compound & space group & method & shear modulus (Hill average) [GPa] & Young's modulus (Hill average) [GPa] & elastic constant C11 [GPa] & elastic constant C12 [GPa] & elastic constant C13 [GPa] & elastic constant C33 [GPa] \\
\hline
Zr2Nb2Pd & I4/mmm & PET-OMAD-S (machine-learned potential) & 41.45 & 112.5 & 185.0 & 108.2 & 103.4 & 179.9 \\